Calculated properties

According to DFT (PBE), InGaPSb in Pmm2 (-0.8% (001) biaxial strain) has a longest distance from In to its first shell of neighbours of 2.797 Å and a strain normal to the (001) plane of 0.764 %. According to DFT-LDA, Ag2InGaTe4 in Fmm2 (+3.6% [010] uniaxial strain) has a longest distance from In to its first shell of neighbours of 2.838 Å and a mean transverse strain of -1.306 %.